Simulation summary

## Cd2Na3O6Sb (space group C2/c), hydrogen at an interstitial site (H_{i})
the study of a defect in DD-RSH-CAM (with r2SCAN's lattice and size correction) results
DD-RSH-CAM formation energy of H_i⁺ at the VBM referenced to H2 gas: -2.86 eV